DFT-HSE06 gives cubic Ca3Al2Si3O12 (Ia-3d) a magnetic moment of 0.00 μB/atom.
DFT-r2SCAN gives cubic La4Rh3 (I-43d) a magnetic moment of 0.00 μB/atom.
DFT-r2SCAN predicts that monoclinic Sr16YSc31O64 (Cm) has a magnetic moment of 0.00 μB/atom.
DFT-r2SCAN predicts that trigonal GaTi2F9 (P-3m1) (remark: the magnetic order is undecided) has a magnetic moment of 0.17 μB/atom.
DFT-r2SCAN predicts that tetragonal Hf2Zr2O (P4/mmm) has a magnetic moment of 0.00 μB/atom.
DFT-r2SCAN predicts that tetragonal ZnGaAlSe4 (I-4) has a magnetic moment of 0.00 μB/atom.
r2SCAN+rVV10 predicts that monoclinic In2Te5 (diindium pentatelluride) (C2/m) has a magnetic moment of 0.00 μB/atom.
DFT-HSE06 predicts that hexagonal InGaS3 (P61) has a magnetic moment of 0.00 μB/atom.
DFT-r2SCAN gives ZrTa2N (P4/nmm) a magnetic moment of 0.00 μB/atom.
DFT-r2SCAN predicts that cubic ZrCr2Al20 (Fd-3m) has a magnetic moment of 0.14 μB/atom.
r2SCAN+rVV10 predicts that orthorhombic Ca2IrO5 (Pnma) has a magnetic moment of 0.00 μB/atom.
DFT-r2SCAN predicts that rhombohedral Zr5BN4 (R-3m) has a magnetic moment of 0.00 μB/atom.
DFT-r2SCAN predicts that tetragonal CaCe2PN5 (I4/mcm) has a magnetic moment of 0.00 μB/atom.
r2SCAN+U+rVV10 gives triclinic Ba16MgMn7I48 (P-1) (remark: the magnetic order is undecided) a magnetic moment of 0.07 μB/atom.
DFT-r2SCAN gives cubic Ge32PSe31 (Pm-3m) a magnetic moment of 0.00 μB/atom.
optB86b-vdW gives orthorhombic Ca2CdP2 (Cmc21) a magnetic moment of 0.00 μB/atom.
DFT-r2SCAN predicts that orthorhombic BaGe (barium monogermanide) (Cmcm) has a magnetic moment of 0.00 μB/atom.
DFT-r2SCAN predicts that Y2Sc2O (P4/mmm) has a magnetic moment of 0.00 μB/atom.
r2SCAN+rVV10 predicts that tetragonal Tb4Bi3Te (I4/mmm) (remark: 4f moments left out) has a magnetic moment of 0.00 μB/atom.
DFT-r2SCAN gives ilmenite-type potassium metaantimonate a magnetic moment of 0.00 μB/atom.
DFT-r2SCAN gives rhombohedral BaNb2O3(PO4)2 (R-3m) a magnetic moment of 0.00 μB/atom.
DFT-r2SCAN gives cubic V12RhGe3 (Fm-3) (remark: the magnetic order is undecided) a magnetic moment of 0.00 μB/atom.
DFT-r2SCAN gives orthorhombic PtSi2 (Pnnm) a magnetic moment of 0.00 μB/atom.
r2SCAN+rVV10 predicts that 2H-LiNbS2 (P63/mmc) has a magnetic moment of 0.00 μB/atom.
DFT-r2SCAN gives MnCoGa (P3m1) (remark: the magnetic order is undecided) a magnetic moment of 0.35 μB/atom.
DFT-HSE06 predicts that monoclinic TlAgHgSe3 (Cm) has a magnetic moment of 0.00 μB/atom.
r2SCAN+rVV10 gives orthorhombic ZrSbSe (Immm) a magnetic moment of 0.00 μB/atom.
r2SCAN+rVV10 gives triclinic Fe4Ni3 (P-1) a magnetic moment of 1.90 μB/atom.
r2SCAN+rVV10 predicts that Ag2MgGeSe4 (I-4) has a magnetic moment of 0.00 μB/atom.
DFT-r2SCAN predicts that tetragonal Na7Ti16O32 (I-42m) (remark: the magnetic order is undecided) has a magnetic moment of 0.05 μB/atom.
DFT-r2SCAN predicts that tetragonal TaMo2B2 (P4/mbm) has a magnetic moment of 0.00 μB/atom.
r2SCAN+rVV10 predicts that Ca5Tl2Bi6 (Pbam) has a magnetic moment of 0.00 μB/atom.